DFT results

When SnHgBa (space group P$\bar{6}$m2, hexagonal) is calculated with r²SCAN, the ρ is 7.31 g/cm³, the E$_{coh}$ is 2.59 eV/atom and the N(E$_F$) is 0.32 per eV per atom.
We ran r2SCAN+D4 on TaTe$_2$Br$_6$ (space group P$\bar{1}$, triclinic) and found that its ρ is 5.01 g/cm³ and its E$_{hull}$ (compound itself excluded from the hull) is 9 meV per atom.
We ran PBE on ZnSc$_2$Si$_2$ (space group P4/mbm, tetragonal) and found that its ρ is 4.05 g/cm³, its E$_{hull}$ (compound itself excluded from the hull) is -4 meV per atom, its E$_{coh}$ is 4.37 eV/atom and its N(E$_F$) is 0.28 per eV per atom.
When MnAg$_2$F$_6$ (space group P$\bar{3}$m1, trigonal) is calculated with PBE, the ρ is 5.32 g/cm³, the E$_{hull}$ (compound itself excluded from the hull) is -13 meV per atom and the E$_{coh}$ is 3.53 eV/atom.